r2SCAN ΔSCF on r2SCAN+rVV10 geometries predicts that a C atom (bonded to 2 H, C and Zn, and to Hf of the surface) of intact adsorbed ZnEt2 on fluorinated (001)-oriented m-HfO<sub>2</sub> slab with 7.6 bridge-bonded F atoms per nm² (surface coverage 0.95 nm⁻²) (remark: not checked against measurements; one of several forms of this termination; the surface is metastable, as it has a lower form) has a core-level C 1s binding-energy shift (relative to C bonded to 2 H, C and Zn in gaseous ZnEt2) of -0.18 eV, an initial-state part of the C 1s shift (relative to C bonded to 2 H, C and Zn in gaseous ZnEt2) of 1.09 eV and a final-state (screening) part of the C 1s shift (relative to C bonded to 2 H, C and Zn in gaseous ZnEt2) of -1.27 eV.